| formula | space group | case | functional | remark | result | measured |
|---|---|---|---|---|---|---|
| CoSbS | Pbca | - | r2SCAN with HSE06 band edges | - | p-type Fermi-level pinning energy relative to the valence band maximum -0.34 eV; EC − EF at the n-type dopability limit -0.38 eV | - |
| ilmenite magnesium metastannate | - | substitutional Li impurity at the Mg site (Li_Mg), growth conditions giving the lowest defect formation energy | r2SCAN with HSE06 band edges | - | formation energy (EF = Eg/2) 1.18 eV | - |
| NiNbGe | #62 | (1 0 0) facet, outermost layer a half-occupied layer of Nb, subsurface Nb | r2SCAN | - | vacuum work function 3.80 eV | - |
| ZnAs2O4 | P21/c | Cl on O's site, site 4e at 0.01 0.23 0.81, in the growth that favours it most | r2SCAN+rVV10 with HSE06 band edges | - | formation energy (EF = Eg/2) 1.29 eV | - |
| β-Ga2O3 | C2/m | F on O's site | HSE06 | shallow levels aren't counted | charge state with the lowest formation energy at every EF in the gap 1 e | - |
| tetracalcium trialuminate | #217 | - | r2SCAN | - | convex hull distance ΔE_hull 38 meV/atom; crystal binding energy relative to isolated atoms 6.19 eV per atom; density ρ 2.59 g/cm³ | density 2.5 g/cm³ (sodalite type, single crystal, directly measured density) |
| monoclinic HfO2 | P21/c | Nb on Hf's site next to S on O's site | r2SCAN | a level of Nb_Hf–S_O may be missing | (5+/3+) charge transition level above the VBM 0.49 eV; (3+/+) charge transition level above the VBM 0.97 eV; (+/0) charge transition level above the VBM 3.04 eV; (0/−) charge transition level above the VBM 3.53 eV | - |
| ThRhSn | P-62m | (10-10) surface, ending in half a plane of ThRhSn over Sn | r2SCAN | - | γ_surf 1.33 J/m2 | - |
| wurtz-stannite CdAg2GeS4 | - | substitutional In impurity at the Cd site (In_Cd) | HSE06 | further charges may be stable | (+/0) charge transition level above the VBM 1.73 eV; (+/0) charge transition level below the CBM 0.03 eV | - |
| HgAg2GeTeS3 | #8 | (1 1 0) facet, outermost layer a half-occupied layer of Hg, subsurface Te, from the bulk band edges | r2SCAN+rVV10 | - | VBM depth below vacuum 5.04 eV | - |
| Zr3Sr2O8 | #12 | substitutional Nb impurity at the Zr site (Nb_Zr), Wyckoff site 4h, x = 0, y = 0.26, z = 0.5 | DD-RSH-CAM | - | (+/0) charge transition level above the VBM 4.95 eV; (+/0) charge transition level below the CBM 2.24 eV; (0/−) charge transition level above the VBM 5.83 eV; (0/−) charge transition level below the CBM 1.37 eV | - |
| antimony thiophosphate | #2 | substitutional Cl impurity at the S site (Cl_S), atomic position 2i: 0.24, 0.63, 0.66 | r2SCAN+rVV10 with HSE06 band edges | - | zero-phonon energy for electron capture at a centre of charge 0 1.63 eV; Franck-Condon shift dFC for capture of an electron by a center of charge 0 1.03 eV; mean phonon energy ħω for electron capture at q = 0 33 meV; lower limit of the Huang-Rhys parameter for electron capture at q = 0 30.8; classical barrier for electron capture by multiphonon emission at a center of charge 0 0.09 eV; peak emission energy Eem for electron capture at charge 0 (if radiative) 0.60 eV | - |
| BeZnGe2N4 | #82 | (1 1 0) facet, outermost layer ZnGeN2, subsurface N, from the bulk band edges | HSE06 | - | VBM depth below vacuum 6.43 eV | - |
| Mg3Si4O12 | #9 | - | HSE06 | - | theoretical monolayer bandgap Eg 5.67 eV | - |
| pyrochlore calcium pyroniobate | - | O-site vacancy (V_O), site 8a: 0.12 0.12 0.12 | HSE06 | further charges may be stable; The perfect crystal gains by a distortion that a defect or a carrier set off in another calculation, so it is probably unstable at 0 K, and these numbers are for the undistorted form | (2+/0) charge transition level above the VBM 2.38 eV; (2+/0) charge transition level below the CBM 0.55 eV | - |
| ordered Ba0.8Sr0.2O | #87 | substitutional N impurity at the O site (N_O), 2b site (0, 0, 0.5), under growth conditions most favorable to the defect | r2SCAN with HSE06 band edges | - | formation energy (EF = Eg/2) 1.14 eV | - |